Calculated properties

Within r2SCAN+rVV10, a (0001) slab of BeN$_2$Ti (space group P-3m1, trigonal) is found to have a surface formation energy of 0.56 J m-2.

MoS$_2$ with Nb impurities at 10^20.67 cm⁻³, grown at 1100 °C under conditions corresponding to 0.95 on a scale from anion-poor (0) to anion-rich (1) was studied in our DFT code (r2SCAN) (remark: an upper limit), where its log10(compensating charge concentration [cm^-3]) equals 12.

Within VASP (PBE), the Cu/Rh(100) system at a growth temperature of 450 K and a deposition flux of 0.05 monolayers/s is found to have a terrace migration energy E$_m$ of 0.561 eV, a log10 island density (cm^-2) of 11.56, a fraction of the seed layer still exposed at 1 ML of 9.84 % and a share of atoms swapped into the seed layer of 0.0 %.

Within r2SCAN+rVV10, the (01-12) surface of LuInF6 (space group R-3) (against: GaAs) is found to have an IP from the functional used for the slab of 8.67 eV and an electron affinity (EA) from the exchange-correlation functional used for the slab of 3.13 eV.